Simulation summary

compound, case, theory, remark, result
V_O with added N near the a-HfO2/a-InGa3Zn2O8 interface, "depth in a-HfO2 = 1.0 Å, relative to interface 1", r²SCAN, one site in one model; a metastable level in HSE06; includes a wider rearrangement of the stack; the same calculation in HSE06 missed its lab check, (+2/+1) charge transition level above the VBM of amorphous InGa3Zn2O8 1.48 eV; (+1/0) charge transition level above the VBM of amorphous InGa3Zn2O8 1.42 eV
an O vacancy with added N near the interface of amorphous Al2O3 on amorphous InGa3Zn2O8, 1.2 Å into the amorphous Al2O3 from interface 1, HISS, one site in one model; includes a wider rearrangement of the stack; the same calculation in HSE06 missed its lab check, (+3/+2) charge transition level above the VBM of amorphous InGa3Zn2O8 1.75 eV